{"compound": "ordered Ge0.25Si0.75O2", "space_group": "#5", "method": "PBE0@PBE", "calculated band gap [eV]": 7.71}
{"compound": "ordered Sn0.5Ge0.5C7", "space_group": "#44", "method": "GFN1-xTB (tight binding)", "calculated band gap [eV]": 1.23}
{"compound": "ordered LiTa0.5Nb0.5O3", "space_group": "#146", "method": "HSE06@PBE", "calculated band gap [eV]": 5.46}
{"compound": "SrTiO3", "space_group": "#160", "method": "PBE0", "calculated band gap [eV]": 4.12, "expt.": "SrTiO3 (cubic perovskite): band gap = 3.25 eV (indirect)"}